Computed values

Within transition-state theory on r2SCAN+rVV10, one Xe atom in amorphous SiBCN network in which 8% of the atoms are hydrogen (simulation cell Si28B24N54C8H10) (at one cell's bottleneck, in a ring of 8 Si, 3 B and 11 N atoms, centred 1.71 Å from the nearest atom of the undisturbed glass, closest contact Xe to H 2.51 Å) (remark: not checked against measurements; the glass is a bond-switching model; uncertain by an order of magnitude or more; a real film may be far more permeable) is found to have a log₁₀[P/(mol m⁻¹ s⁻¹ Pa⁻¹)] (that cell, dilute gas, 25 °C) of -71.2, a log₁₀[P/(mol m⁻¹ s⁻¹ Pa⁻¹)] (that cell, dilute gas, 200 °C) of -50.2 and a log₁₀[P/(mol m⁻¹ s⁻¹ Pa⁻¹)] (that cell, dilute gas, 400 °C) of -39.6.
Fd-3m Si with [S_Si] = 1.5×10²¹ cm⁻³ (3.12% of lattice sites) (neutral dopants in a periodic supercell, undoped r2SCAN lattice parameters, without SOC) was studied in HSE06 on r2SCAN geometries (remark: not checked against measurements; its carriers are neither clearly free nor bound), where its computed mean energy of the in-gap dopant band (VBM = 0) equals 1.03 eV, its computed E_min − E_VBM for the impurity band in the gap equals 0.59 eV, its computed upper edge of the dopant-induced band in the gap with respect to the valence-band maximum equals 1.41 eV, its occupancy of the in-gap impurity band equals 100 %, its S character of the in-gap impurity band equals 13 % and its weight on the first coordination shell of S of the impurity band (IB) within the bandgap equals 32 %.
an SnS-type monolayer of SnSiS2 (Si and S above, Sn and S below) (lowest form kept from a search in a 2×2 cell, on the polar form's lattice, space group P1) was studied in r2SCAN+rVV10 (remark: not checked against measurements; only roughly relaxed, and may have returned to the polar or another known form), where its magnitude of the electrostatic potential step across it equals 0.92 V and its thickness measured from the bottom atomic plane to the top atomic plane equals 3.31 Å.
Within r²SCAN, oxygen on the carbon sublattice at the Si-core 90° Shockley partial dislocation in cubic SiC [F-43m] (Burgers vector 1/6⟨112⟩, line along ⟨110⟩, glide plane (111), core structure: glide set, with the double-period reconstruction, one defect per 12.3 Å of line) is found to have a d_NN(O), bulk, q = +2 of 2.00 Å and a q_Löwdin(O), bulk, defect charge +2 of -0.68 e.
interstitial O near the interface of SiO2 on the polar faces of GaN (6.2 Å into the amorphous SiO2 from interface 1, the Ga face, (0001), of GaN against SiO2, bonded to 1 O + 1 Si at charge +1, bonded to 1 Ga + 1 Si at charge -2) was studied in TASK (remark: one site in one model; one charge is only metastable; its depth differs with its charge; the same calculation in HSE06 missed its lab check), where its ε(+1/0) − E_VBM, GaN equals -0.20 eV.
the elementary step SiFCH3* + * → CH3* + SiF* on Si-terminated Mo5Si3(110) was studied in harmonic transition-state theory on rev-vdW-DF2 (remark: this method missed its lab check on barriers), where its log10 k_f(200 °C) in s⁻¹ equals -3.2, its log10 k_f(300 °C) in s⁻¹ equals -0.5, its log10 k_f(400 °C) in s⁻¹ equals 1.4 and its log10(k_rev/s⁻¹) at 300 °C, per site at unit coverages equals 2.9.
Within r2SCAN+rVV10, one Ti atom on a free-standing octahedral (1T) ZrS2 monolayer missing one S atom from the upper face and a nearest S atom from the lower face (at the saddle point for penetration through the sheet) is found to have an atom–sheet distance, measured from the sheet's mid-plane of 1.38 Å, an atoms-in-molecules (AIM) charge on Ti of 1.26 e, a Hirshfeld magnetic moment of Ti of 1.03 μB and a N↑ − N↓ of 0.0 μB.
The band of the symmetric C-H stretch of CH3 bonded to Si (3 modes per cell) at the reacting site before the step O-SiMe3* + TiCl4 → O-TiCl3* + SiMe3Cl (earlier: SiMe3(NMe2) binds at O-H and loses NMe2 as HNMe2) on hydroxyl-covered (0001) face of alpha-Al2O3 with 15.3 bridged OH groups/nm² (cell area 1.4 nm²) was studied in r2SCAN+rVV10 (remark: such values missed their lab check in r2SCAN+rVV10), where its position of the band's lowest-lying mode in the harmonic approximation equals 2993 cm⁻¹ and its max. harmonic freq. in the band equals 3003 cm⁻¹.